trigonal Co2 Fe3 Ni1 (P3m1), (112̄0) surface, 7.3 Å thick film by HISS (remark: not the ground state) -> net magnetization 2.3 Bohr magnetons per atom
tetragonal Fe1 Mn4 Ni4 Pt1 (P4mm), (110) surface, 4.1 Å thick film by PBEsol -> net magnetization 2.1 Bohr magnetons per atom
F8 Ni2 Pt1, (001)-oriented slab, approximately 8 Å thick, indexed in the ordered unit cell, with Br on the outermost F sites by EV93 -> net magnetization 0.4 Bohr magnetons per atom
FeAu4 (I4/mmm), (001) surface, 9.9 Å film by HSE06 -> net magnetization 0.7 Bohr magnetons per atom
orthorhombic Al2 Co3 Ir2 Ni1 (Pmmm) by SOGGA -> net magnetization 0.6 Bohr magnetons per atom
orthorhombic cupric molybdate (Cmcm), (110) surface, 9.6 Å thick film by r2SCAN -> net magnetization 0.2 Bohr magnetons per atom
hexagonal Co2 Ni1 Pd1 (P6̄m2), (112̄0) surface, 7.7 Å thick film by PBEsol -> net magnetization 1.2 Bohr magnetons per atom
GdCo2B2, (101) film, about 10 Å thick, with Ir for the outermost Co by r2SCAN -> net magnetization 1.4 Bohr magnetons per atom